[PBEsol0] Mg3ZnSSe3 in R3m: computed band gap = 3.73 eV
[GW (G0W0 from PBE)] zincblende zinc monoselenide in F-43m: computed band gap = 2.12 eV; vs measured: band gap = 2.58 eV (298 K)
[DFT-PBE] ordered Hf0.25Zr0.5Ti0.25Si in Pm, biaxially strained by +3% in the (001) plane, cell otherwise fixed: computed band gap = 0.00 eV
[DFT-PBEsol] Cs2BaSnI6 in P4/m, at the lattice parameters of Cs2PbSnI6: computed band gap = 1.38 eV
[DFT-PBEsol] Cd5ZnS5Se in P2: computed band gap = 1.00 eV
[DFT-PBE] Co3NiGeSi3 in R3: computed band gap = 0.00 eV
[DFT-PBEsol] InGaO3 in Cm: computed band gap = 1.02 eV; vs measured: InGaO3 (β-Ga2O3 type, C2/m): band gap = 3.3 eV (approximate)
[DFT-PBEsol] YSc6AlN8 in C2/m (remark: doubtful: the gap is so narrow that the bands may be crossed or inverted): computed band gap = 0.13 eV
[DFT-PBEsol] Pb2SnSSe2 in Immm, -1.5% uniaxial strain parallel to [100]: computed band gap = 0.00 eV
[LAK] HfTiNbN3 in I4mm: computed band gap = 0.00 eV
[DFT-PBEsol] LaAgO2 in P-6m2, -4.5% (0001) biaxial strain: computed band gap = 0.00 eV
[HSE06@PBE] Al2GeSiO7 in Cm: computed band gap = 5.31 eV
[LAK] ordered Mg0.5Zn0.5O in R3m: computed band gap = 2.10 eV; vs measured: Mg0.5Zn0.5O (alloy): band gap = 4.5 eV (film)
[PBE+D4] NaGaOTe in R3m, at 2 GPa: computed band gap = 0.00 eV
[B3PW91] gallium monophosphide in F-43m, at the lattice parameters of InP: computed band gap = 0.69 eV; vs measured: GaP (phase not stated): band gap = 2.26 eV (indirect, p-type)
[DFT (LDA)] MoSSe, sheet, biaxially strained in plane by +2%: computed band gap = 1.13 eV
[DFT-PBEsol] ordered Hf0.5Ti0.5Si in Pmc21, uniaxially strained by +2.4% along [100], zero transverse strain: computed band gap = 0.00 eV
[DFT-r2SCAN] Ti5V2C2N5 in R3m: computed band gap = 0.00 eV
[DFT-PBEsol] rocksalt caesium chloride: computed band gap = 4.89 eV; vs measured: CsCl (Pm-3m): band gap = 8.3 eV
[DFT-PBE] ordered Sn0.125Ge0.125Si0.75 in R3m: computed band gap = 0.25 eV
[AM05] bismuth antimonide in R3m (remark: doubtful: the gap is so narrow that the bands may be crossed or inverted): computed band gap = 0.03 eV
[r²SCAN+rVV10] NiN6H12O4 in C2/m, +2.4% uniaxial strain parallel to [010]: computed band gap = 1.64 eV
[PBE+D3(BJ)] Na3Ba3BiP2 in P-6, +3.6% shear strain between [0001] and [11-20]: computed band gap = 0.50 eV
[DFT-HSE06] ScYN2 in P4/mmm: computed band gap = 0.95 eV